Simulation summary

1. OsAl2(001) deposited on KCl(100): r2SCAN+rVV10 with HSE06 band edges barrier height for holes going from OsAl2 to KCl 4.97 eV, barrier height for electrons going from KCl to OsAl2 -0.588 eV
2. BaMoO4(001)/AlInP2(112) [zincblende (110)] junction, lattice match 3: r2SCAN+rVV10 work of separation 0.657 J m⁻², shortest interfacial contact distance 1.84 Å, interface dipole (ID) -1.68 eV
3. Li2CN2(101) deposited on Mg2V2O7(001): r2SCAN+rVV10 with HSE06 band edges barrier height for holes going from Li2CN2 to Mg2V2O7 2.24 eV, barrier height for electrons going from Mg2V2O7 to Li2CN2 2.94 eV
4. CsCl-type NiMn: r2SCAN meta-GGA lattice mismatch strain on Si(111) (best symmetry-preserving match) 6.8 %, MCIA on the silicon (111) substrate for mismatch up to 2% 193 Å², ε_misfit for the best simple lattice match to Si(111) without symmetry breaking 6.8 %, lattice mismatch strain with Si(111) at the best simple match 6.8 %
5. Fe4MnHf (F-43m, #216): r2SCAN meta-GGA r2SCAN-calculated adhesion work W_adh at the interface with MgO(001) 0.53 J m⁻²
6. Al2TiO5(010)/Ge(110) junction: r2SCAN+rVV10 work of separation 0.717 J m⁻², shortest interfacial contact distance 1.92 Å, interface dipole (ID) 0.797 eV
7. BaAg2(011)/LaGaO3(100) junction: r2SCAN+rVV10 (remark: this method failed a lab check: work of separation) work of separation 1.18 J m⁻²
8. VNb2TaTe8 (R3m, #160): r2SCAN+rVV10 r2SCAN+rVV10 work of adhesion to MgO(001) 0.41 J m⁻²